DFT results

Formula	System	Theory	Remark	Thermodynamic transition level ε(+3/+2) relative to the valence band maximum of amorphous In₂O₃ [eV]
In-site Sn near the a-HfO₂/a-In₂O₃ interface	3.0 Å into the a-In₂O₃ from interface 1	HSE06	one site in one model; a metastable level; the glass itself may hold the carrier; includes a wider rearrangement of the stack; involves a charge at which the stack's own anions bond to each other; this method missed its lab check	2.01